a-SiO₂ with 4.1 surface OH sites per nm², etch step (*O)3SiF + FNO(g) → (*O)2SiF2 + *ONO (FNO breaking the Si-O back bond), attack on the 1.60 Å bond of the Si with pre-reaction bonds to F (1.58 Å) and O (1.60, 1.61, 1.63 Å), in a cell of 1.45 nm²; r²SCAN+rVV10 (remark: one patch of a glass that a learned potential made; one site of one small amorphous model; the reference surface relaxed to a lower form; the surface is metastable, as it has a lower form; charges from the smooth valence density); total Bader charge of the atoms that came from the gas (with the products adsorbed) -0.50 e
unpassivated β-Si₃N₄ (101̄0) surface, etch step HF(g) → F (on 1 Si) + H (on 1 N), with the surface's N-Si parted (HF splitting its H-F bond, starting over Si and N), 1.32 nm² slab model; r²SCAN+rVV10 (remark: charges from the smooth valence density); total Bader charge of the atoms that came from the gas (at the transition state) -0.08 e